DFT results

hexagonal lanthanum oxysulfide [P3̄m1, No. 164], +4.5% biaxial strain in the (0001) plane
functional: PET-OMAD-S+D3(BJ) (machine-learned potential)
E_strained − E_unstrained: 38.92 meV atom⁻¹
average in-plane stress (tensile positive): 5.489 GPa

antifluorite lithium selenide [Fm3̄m, No. 225], -2% uniaxial strain along [111]
functional: DFT-PBE
E_strained − E_unstrained: 1.639 meV atom⁻¹
uniaxial tensile stress (negative in compression): -1.352 GPa

hexagonal lithium iodide, +1.5% shear strain between [11-20] and [0001]
functional: DFT-r2SCAN
E_strained − E_unstrained: 0.252 meV atom⁻¹
σ_shear: 0.107 GPa

SiC [P3m1], -2% uniaxial strain along [1-100]
functional: GFN1-xTB (tight binding)
E_strained − E_unstrained: 4.894 meV atom⁻¹
uniaxial tensile stress (negative in compression): -6.789 GPa

LaIn3 [Pm-3m], +4.5% uniaxial strain along [110]
functional: PET-OMAD-S (machine-learned potential)
E_strained − E_unstrained: 9.381 meV atom⁻¹
uniaxial tensile stress (negative in compression): 2.255 GPa

zirconium monotelluride (ZrTe) [P6̄m2, No. 187], +2.4% uniaxial strain along [0001]
functional: DFT-PBEsol
E_strained − E_unstrained: 5.229 meV atom⁻¹
uniaxial tensile stress (negative in compression): 3.096 GPa

indium phosphide (InP), +1.5% biaxial strain in the (111) plane, other dimensions held
functional: DFT-PBEsol
E_strained − E_unstrained: 5.576 meV atom⁻¹
average in-plane stress (tensile positive): 2.267 GPa

potassium tetrabromopalladate(II) (K₂PdBr₄) [P4/mmm, No. 123], +1% uniaxial strain along [001]
functional: SCAN
E_strained − E_unstrained: 0.138 meV atom⁻¹
uniaxial tensile stress (negative in compression): 0.177 GPa